1. La₆AgGa(100) surface (I4/mmm), 8.0 Å film: HSEsol calculated energy band gap 0.0 eV
2. YbCr₂Si₂ (I4/mmm): HSE12s electronic DOS in a window of about ±0.4 eV centered on the Fermi energy 0.328 states/eV per atom, spin polarization near EF -11.65 %, highest spin magnetic moment among all atomic sites 0.673 Bohr magnetons